Fe1 Ga5 Y1 in P4/mmm by r2SCAN => magnetization M 0.00 μB/atom
Fe1 Ir1 K2 O6 in Fm3̄m by HSE06 => size of the largest magnetic moment inside any iron atomic sphere 3.97 μ_B, size of the largest magnetic moment inside any iridium atomic sphere 0.72 μ_B, size of the largest magnetic moment inside any oxygen atomic sphere 0.24 μ_B
As4 Ca2 Pd1 Pt3 in P4̄m2 by r2SCAN => plasma frequency 3.94 eV, vF,rms 4.93 ×10⁵ m/s, ρλ 18.1 ×10⁻¹⁶ Ω m², minimum plasma frequency 3.24 eV, highest plasma frequency ωp in any direction 4.25 eV, ρλ along the most favorable axis 15.4 ×10⁻¹⁶ Ω m²
Mg5 Rh3 in I4/mmm by r2SCAN => 11 component of the elastic stiffness tensor in Voigt notation 186 GPa, 12 component of the elastic stiffness tensor in Voigt notation 41.4 GPa, 13 component of the elastic stiffness tensor in Voigt notation 75.0 GPa, 33 component of the elastic stiffness tensor in Voigt notation 124 GPa, 44 component of the elastic stiffness tensor in Voigt notation 66.9 GPa, 66 component of the elastic stiffness tensor in Voigt notation 35.3 GPa
Al1 Am3 Fe1 S7 in P6₃ by r2SCAN => plasma frequency 0.60 eV, vF,rms 0.64 ×10⁵ m/s, ρλ 99.1 ×10⁻¹⁶ Ω m², minimum plasma frequency 0.54 eV, highest plasma frequency ωp in any direction 0.69 eV, ρλ along the most favorable axis 73.3 ×10⁻¹⁶ Ω m²
Ba1 La3 Ru1 in C2/m by r2SCAN => volume-normalized absorption cross section of a small nanosphere in water (400–700 nm) 20 μm²/μm³, volume-normalized absorption cross section of a small nanosphere in water (700–1350 nm) 6.5 μm²/μm³
SrAuScTe3 in Cmcm by r²SCAN+rVV10 => Au 5d electron count per atom (filled states) 9.8, centroid of the occupied Au 5d PDOS (E_VBM = 0) -4.71 eV, Sc 3d electron count per atom (filled states) 1.7, centroid of the occupied Sc 3d PDOS (E_VBM = 0) -2.74 eV, Te 5s electron count per atom (filled states) 1.8, centroid of the occupied Te 5s PDOS (E_VBM = 0) -11.60 eV
Fe1 Hf1 Mn1 Ta1 in F4̄3m by r2SCAN => bulk modulus K 216 GPa
Si1 Y2 Zn3 in Pmc2₁ by r2SCAN => mean atoms-in-molecules (AIM) basin volume for Y 16.1 Å^3, mean atoms-in-molecules (AIM) basin volume for Zn 19.8 Å^3, mean atoms-in-molecules (AIM) basin volume for Si 25.5 Å^3
RbV2IO8 in C2/m by r²SCAN shifted to the HSE06 gap => calculated energy difference ΔE (absorption onset minus band gap) 0.42 eV, photon energy at which the direct absorption coefficient reaches 10 μm⁻¹ 2.98 eV, direct absorption coefficient at 589 nm 0.00 per μm, theoretical maximum power conversion efficiency of a 0.5 μm thick solar cell from direct absorption 4.3 %
FeSiO3 in P21/c by HSE06 => calculated VBM–CBM gap 3.25 eV
ScRhBi in F-43m by r2SCAN => formation energy per atom -0.79 eV/atom
Co1 Ti1 Y1 in P4/nmm by r2SCAN => nearest-neighbour bond length d(Ti–Co) 2.44 Å, nearest-neighbour bond length d(Y–Co) 2.79 Å
cubic Mn₃B₇O₁₃Br by r²SCAN+U => average electron effective mass 1.40 m_e
Ba4 Ir3 O10 in P2₁/c by r2SCAN => magnitude of the Ir spin magnetic moment with spin-orbit coupling 0.08 μ_B, net spin moment μS from a spin-orbit calculation 0.53 μB per formula unit
Y3Ni2Al9 in Immm by r2SCAN => Y 4d electron count per atom (filled states) 2.3, centroid of the occupied Y 4d PDOS (EF = 0) -2.12 eV, Ni 3d electron count per atom (filled states) 8.9, centroid of the occupied Ni 3d PDOS (EF = 0) -2.06 eV, Al 3p electron count per atom (filled states) 2.3, centroid of the occupied Al 3p PDOS (EF = 0) -3.13 eV
Ba2AlSn2 in Ibam by r2SCAN => nearest-neighbour bond length d(Al–Sn) 2.79 Å, nearest-neighbour bond length d(Ba–Al) 3.48 Å
Ga3 Pd1 Sr4 in Pmm2 by r2SCAN => lightness (L*) 74, CIELAB red-green coordinate a* 3, CIELAB b* 2, chroma (C*ab) 4
D03 Fe₃Ga by r2SCAN => distance between nearest iron atoms 2.51 Å, nearest-neighbour bond length d(Fe–Ga) 2.51 Å
Ca1 In7 Pt2 in I4/mmm by r2SCAN => density of states at the Fermi level 0.46 per eV per atom
F5 Ga1 Zn1 in Immm by r2SCAN => density ρ 4.40 g/cm³
Mn2VTe4 in C2/m by r2SCAN => mean atoms-in-molecules (AIM) basin volume for Mn 13.4 Å^3, mean atoms-in-molecules (AIM) basin volume for V 12.5 Å^3, mean atoms-in-molecules (AIM) basin volume for Te 34.8 Å^3
Ag2 Ge1 Mn1 S4 in I4̄2m by r2SCAN => formation energy per atom -0.50 eV/atom
P6 Ra1 Sr1 in Cm by r²SCAN shifted to the HSE06 gap => principal refractive index at 589 nm (axis inclined 8° to c) 3.31, refractive index along the b axis at 589 nm 3.60, refractive index at 589 nm for light polarized almost perpendicular to the bc plane 3.71